Simulation summary

We ran r2SCAN+rVV10 shifted to the HSE06 gap on C₁₀H₁₁ClN₂O₂S (P1̄) and found that its direct optical absorption onset E_onset at 1 μm⁻¹ is 3.88 eV, its calculated energy difference ΔE (absorption onset minus band gap) is 0.01 eV, its direct optical absorption onset E_onset at 10 μm⁻¹ is 3.89 eV, its direct absorption coefficient at 589 nm is 0.00 per μm and its theoretical maximum power conversion efficiency of a 0.5 μm thick solar cell from direct absorption is 0.1 %.
When zirconium disulfide (ZrS₂) (Fd3̄m) is calculated with r2SCAN, the distance between the nearest zirconium and sulfur atoms is 2.57 angstrom.